Computed values

With r²SCAN, we obtain for the (130) surface of Co5Si (Pmmn) a work function of 4.97 eV.
With r²SCAN, we obtain for a (83̄5̄2)-oriented Ti₆TaRu₇ surface (R3̄) a work function of 3.66 eV.
With r²SCAN, we obtain for a (010)-oriented Ni₃AuN surface (Cmcm) (non-spin-polarized) a work function of 4.63 eV.
Calculations on the (001) surface of CsLaPd4Si4 (P4/mmm) with r²SCAN yield a work function of 1.01 eV.
Calculations on a (001)-oriented Rh₂AlSn surface (P4/mmm) with r²SCAN yield a work function of 4.08 eV.
Calculations on a (211)-oriented RaNbO₃ surface (Pm3̄m) with r²SCAN yield a work function of 2.29 eV.
With r²SCAN, we obtain for the (311) surface of Co2MnSn (Fm-3m) a work function of 4.24 eV.
With r²SCAN, we obtain for a (010)-oriented BaPd surface (Cmcm) a work function of 2.05 eV.
Calculations on the (001) surface of Sc3ReC4 (Immm) with r²SCAN yield a work function of 2.60 eV.
Calculations on the (010) surface of Mn3B (Cmcm) with r²SCAN yield a work function of 4.53 eV.
With r²SCAN, we obtain for the (001) surface of TaW2Mo (Pmma) a work function of 4.64 eV.
With GGA-PBEsol, we obtain for a (001)-oriented Ni₂GaSi surface (P2₁/m) (non-spin-polarized) a work function of 4.22 eV.